formula, case, functional, remark, shortest intracluster Ta–Ta distance [Å], closest contact with a surface Pt atom [Å], total Bader charge of the cluster [e], "μ_spin(cluster), Hirshfeld [μB]", "cluster–support adhesion energy, E_adh (gas-phase cluster fixed in the adsorbed geometry as reference, positive for binding) [eV]"
Ta ad-cluster of 3 atoms on Pt(111), most stable isomer lying flat on the surface, r²SCAN+rVV10, the program warned about an electronic state, 2.72, 2.53, 2.84, 1.2, 15.25